Calculated properties

Within hybrid DFT (HSE06), Al on Ga's site next to interstitial F in InGaZnO4 (P2/m) (Ga and Zn ordered in rows, charge 0, spin 1/2, about C1 symmetry) is found to have a net spin on all the Al atoms of 0.00 electrons, a net spin on all the F atoms of 0.04 electrons, a net spin on all the Ga atoms of -0.01 electrons, a net spin on all the In atoms of 0.00 electrons, a net spin on all the O atoms of 0.97 electrons and a net spin on all the Zn atoms of 0.01 electrons.
Within hybrid DFT (HSE06), a C-for-Al substitution in α-Al2O3 (charge 0, spin 1/2, about C3 symmetry) is found to have a net spin on all the Al atoms of 0.04 electrons, a net spin on all the C atoms of 0.71 electrons and a net spin on all the O atoms of 0.24 electrons.
As on N's site in wurtzite AlN (P63mc) (charge +3, spin 1/2, about C1 symmetry) was studied in PBEsol on HSE06 geometries, where its net spin on all the Al atoms equals 0.16 electrons, its net spin on all the As atoms equals 0.44 electrons and its net spin on all the N atoms equals 0.40 electrons.
Within hybrid DFT (HSE06), a complex of an Al-for-Hf substitution and an O vacancy defect in monoclinic HfZrO4 (Pc, #7) (polar orthorhombic phase, Hf and Zr in alternate (001) planes, charge +2, spin 1/2, on the O site with 2 Hf and 2 Zr at a mean 2.19 Å, about C1 symmetry) is found to have a net spin on all the Al atoms of -0.01 electrons, a net spin on all the Hf atoms of -0.01 electrons, a net spin on all the O atoms of 1.03 electrons and a net spin on all the Zr atoms of -0.01 electrons.
Within hybrid DFT (HSE06), Al on Si's site next to Pt on Si's site in diamond cubic Si (Fd-3m) (charge 0, spin 1/2, about C1 symmetry) is found to have a net spin on all the Al atoms of 0.02 electrons, a net spin on all the Pt atoms of 0.19 electrons and a net spin on all the Si atoms of 0.79 electrons.
Al on Hf's site next to N on O's site in monoclinic HfO2 (P21/c) (charge +3, spin 1/2, on the O site with 3 Hf at a mean 2.08 Å, about C1 symmetry) was studied in DD-PBE0 on HSE06 geometries, where its net spin on all the Al atoms equals 0.01 electrons, its net spin on all the Hf atoms equals 0.03 electrons, its net spin on all the N atoms equals 0.56 electrons and its net spin on all the O atoms equals 0.39 electrons.
Al on Ti's site in rutile TiO2 (P42/mnm) (charge 0, spin 1/2, about C1 symmetry) was studied in r²SCAN on HSE06 geometries, where its net spin on all the Al atoms equals -0.01 electrons, its net spin on all the O atoms equals 1.07 electrons and its net spin on all the Ti atoms equals -0.07 electrons.
Within DD-PBE0 on HSE06 geometries, a complex of an Al-for-Si substitution and a Ge-for-Si substitution in quartz (SiO2) (P3221, #154) (charge 0, spin 1/2, about C1 symmetry) (remark: HSE06, which gave the structure, may spread the hole too far) is found to have a net spin on all the Al atoms of -0.01 electrons, a net spin on all the Ge atoms of -0.01 electrons, a net spin on all the O atoms of 1.02 electrons and a net spin on all the Si atoms of 0.00 electrons.
Within hybrid DFT (HSE06), a complex of an Al-for-Sn substitution and an O vacancy defect in tetragonal rutile SnO2 (charge +2, spin 1/2, about Cs symmetry) is found to have a net spin on all the Al atoms of -0.01 electrons, a net spin on all the O atoms of 1.02 electrons and a net spin on all the Sn atoms of -0.01 electrons.
Within PBEsol on HSE06 geometries, an Al-for-Ge substitution in rutile GeO2 (P42/mnm, #136) (charge 0, spin 1/2, about Cs symmetry) is found to have a net spin on all the Al atoms of 0.00 electrons, a net spin on all the Ge atoms of -0.03 electrons and a net spin on all the O atoms of 1.04 electrons.
Al on Zn's site next to a vacancy of Zn in wurtzite ZnO (P63mc) (charge +1, spin 1, about Cs symmetry) was studied in PBEsol on HSE06 geometries, where its net spin on all the Al atoms equals 0.00 electrons, its net spin on all the O atoms equals 1.72 electrons and its net spin on all the Zn atoms equals 0.28 electrons.